{"formula": "HfZrCl8", "sg": "P2", "xc": "HSE06@PBE", "computed electronic band gap [eV]": 5.23}